Calculations on dissociative electron capture by gaseous Mn(NH2)(CO)3 to form the Mn(CO)3⁻ anion and neutral NH2 with r²SCAN-D4//ωB97X-D3(BJ) (remark: not checked against measurements; the double hybrid and the other functionals disagree; a ground state's spin is unsure) yield a thermochemical threshold E$_{th}$(0 K) of 1.76 eV.
Calculations on interstitial O near the interface of amorphous Al2O3 on bixbyite In2O3(001) (0.0 Å into the amorphous Al2O3 from interface 2, bonded to 2 Al + 1 O at charge +2, bonded to 4 In at charge -2) with TASK (remark: one site in one model; a metastable level in HSE06; its depth differs with its charge; the same calculation in HSE06 missed its lab check) yield a 0/-1 transition level above the VBM of bixbyite In$_{2}$O$_{3}$ of 2.19 eV.
With rev-vdW-DF2//r²SCAN+rVV10, we obtain for the etch step CH2F2(g) → CH2F (on 1 Si) + F (on 1 Si) (CH2F2 breaking its C-F bond) on bare Si(111), with adatoms and rest atoms (2×2) (1.54 nm² cell) (remark: not checked against measurements) an intrinsic barrier from the adsorbed state of 0.75 eV, a transition state energy with respect to the separated reactants of 0.50 eV, an activation energy of the reverse reaction of 3.54 eV and an effective barrier, defined as the largest rise from any state to a later state of 0.75 eV.
Calculations on a Zn atom (bonded to 4 O; 2.42 Å from the defect) (the lower in coupling of 2 such) at interstitial H (charge +1; as a hydroxyl; nearest metals Ga at 2.2 Å, Zn at 2.4 Å, Zn at 2.4 Å, Zn at 2.5 Å and In at 2.7 Å) in a-InGaZnO$_{4}$ model prepared by cooling at 3 K/ps with LAK on r²SCAN geometries (remark: such values missed their lab check; a learned potential made the glass) yield a ⁶⁷Zn NQCC (C_Q) of -26.2 MHz.